First-principles data

crystal; system; functional; remark; result
Zn,O-codoped wurtzite AlN with 2.08% of the cation sites occupied by Zn and 2.08% of the anion sites by O; zero external stress, random alloy modelled by one Al47ZnN47O SQS, no domain walls; r2SCAN+rVV10; not checked against measurements; "piezoelectric modulus e33 1.50 C/m2; piezoelectric modulus e31 -0.58 C/m2; piezoelectric modulus e15 -0.32 C/m2; e31,f piezoelectric coefficient of a substrate-clamped film -1.01 C/m2"
Ti-doped polar orthorhombic Hf0.5Zr0.5O2 (Pca2₁) with Ti on 6.25% of cation sites; (111) thin film under +2% epitaxial strain, equal biaxial, one Hf15Zr15Ti2O64 SQS supercell, single-domain, Cartesian 1 along the longest lattice vector of the polar cell, 3 along +P with fluorite as the zero of polarization; DFT (r2SCAN); not checked against measurements; "piezoelectric modulus e33 -2.07 C/m2; piezoelectric modulus e31 -4.22 C/m2; piezoelectric modulus e32 -2.42 C/m2; piezoelectric modulus e15 -0.81 C/m2; piezoelectric modulus e24 0.58 C/m2"
wurtzite GaN with B on 25% of the cation sites; stress-free, one quasi-random Ga36B12N48 cell, single domain; hybrid DFT (HSE06); not checked against measurements; "piezoelectric modulus e33 0.14 C/m2; piezoelectric modulus e31 -0.40 C/m2; piezoelectric modulus e15 -0.18 C/m2; e31,f piezoelectric coefficient of a substrate-clamped film -0.44 C/m2"
wurtzite AlN with Mg on 16.7% of the cation sites and Ti on 16.7% of the cation sites; (0001) film at +1% biaxial strain, one quasi-random Al32Mg8Ti8N48 cell, single domain; r2SCAN+rVV10; not checked against measurements; "piezoelectric modulus e33 2.23 C/m2; piezoelectric modulus e31 -0.55 C/m2; piezoelectric modulus e15 -0.16 C/m2; e31,f piezoelectric coefficient of a substrate-clamped film -1.73 C/m2"
Ca-Zr co-doped wurtzite AlN with 4.17% Ca and 4.17% Zr on the cation sites; zero external stress, random alloy modelled by one Al44Ca2Zr2N48 SQS, no domain walls; DFT (r2SCAN); not checked against measurements; "piezoelectric modulus e33 1.68 C/m2; piezoelectric modulus e31 -0.60 C/m2; piezoelectric modulus e15 -0.32 C/m2; e31,f piezoelectric coefficient of a substrate-clamped film -1.18 C/m2"
ZrO2:Mg (Pca2₁, 3.12% cation-site substitution, 1.56% of O sites vacant for charge balance); (111) thin film under +1% epitaxial strain, equal biaxial, one Zr31MgO63 SQS supercell, single-domain, Cartesian 1 along the longest lattice vector of the polar cell, 3 along +P with fluorite as the zero of polarization; DFT (LDA); not checked against measurements; "piezoelectric modulus e33 -1.44 C/m2; piezoelectric modulus e31 -1.10 C/m2; piezoelectric modulus e32 -1.64 C/m2; piezoelectric modulus e15 -0.18 C/m2; piezoelectric modulus e24 0.81 C/m2"
Mg-Si co-doped wurtzite AlN with 16.7% Mg and 16.7% Si on the cation sites; (0001)-oriented film at +1% biaxial strain, single Al32Mg8Si8N48 special quasirandom structure, monodomain; DFT (LDA); not checked against measurements; "piezoelectric modulus e33 1.79 C/m2; piezoelectric modulus e31 -0.58 C/m2; piezoelectric modulus e15 -0.29 C/m2; e31,f piezoelectric coefficient of a substrate-clamped film -1.22 C/m2"
Mo-substituted orthorhombic Pca2_1 HfO2 (Mo on 12.5% of cation sites) compensated by vacancies on 6.25% of cation sites; σ = 0, Hf26Mo4O64 SQS (one configuration), monodomain, direction 1 = longest axis, direction 3 = +P defined from the fluorite structure; DFT (LDA); "not checked against measurements; functionals disagree widely"; piezoelectric modulus e33 -1.71 C/m2